Simulation summary

VCuAl2 [P4/mmm] | PBEsol | softest optical mode frequency at q = 0 (negative if unstable): 184.2 cm^-1 | 300 K lattice-scattering resistivity in the basal plane: 9.825 μΩ cm | ρ_c (phonon-limited, 300 K): 8.232 μΩ cm | electron-phonon coupling strength λ: 0.122 | 300 K electron mean free path: 18.91 nm
Cs2Cd2SSe2 [#12], lattice parameters set to Rb2Cd2SSe2 values | PBEsol | softest optical mode frequency at q = 0 (negative if unstable): 31.21 cm^-1 | ε_∞ (isotropic average): 5.538 | direction-averaged n(0): 2.353